Calculated properties

At the r2SCAN+U+rVV10 level, K6Co3Br14 (P3) shows a magnetic moment per atom of 0.0 μB/atom.
At the r2SCAN+U level, nickel palladium fluoride (NiPd2F8) (C2/m, monoclinic) shows a magnetic moment per atom of 0.0 μB/atom.